Calculated properties

With RPBE//rev-vdW-DF2, we obtain for the dissociation of adsorbed CH3CHCHC into adsorbed CH3CCHC and H on Ir(100) an activation barrier from the adsorbed reactant of 0.72 eV.